Formula; System; Theory; Remark; Core-level Hf 4f binding-energy shift (relative to the same atom without the defect) [eV]
W(110)/m-HfO2(010)/W(110) MIM structure with 5.6 added oxygen atoms per nm²; "Hf atom (bonded to 6 O at 2.01 to 2.74 Å and 1 W at 3.22 Å; 2.0 Å from the defect's centre; 2.6 Å into the monoclinic HfO2(010) from the electrode's outer plane) at an O vacancy (1.9 Å into the monoclinic HfO2(010) from the electrode's outer plane) in a stack"; LAK ΔSCF on r²SCAN geometries; "atoms' shifts narrowly missed their lab check; one small model of the interface; a final state screened by an electron from the metal, up to 1 eV under the poorly screened one; the frozen core made Hf's shifts 21% too large in test molecules"; -0.05